Computed values

Crystal; Space group; Method; Remark; Alloy formation enthalpy from the F-43m parent compounds InP and InAs [meV/atom]
tetragonal ordered InAs0.5P0.5; P-4m2; HSE06; doubtful: it includes the strain energy of another functional's geometry; 5.962
In4As3P; P-43m; r2SCANh; doubtful: it includes the strain energy of another functional's geometry; 4.162